Calculated properties

Formula  Symmetry  Case  Functional  Remark  Substitutional energy [eV]
digallium pentatelluride  #87  substitutional Cu on the Te site (Cu_Te) (4-fold site), 1 in every 20 substituted  r2SCAN+rVV10  -  0.83
BaSi4O9  #188  substitutional Co on the Si site (Co_Si) (6-fold site), 1 in every 8 substituted  GGA-PBEsol  doubtful  6.69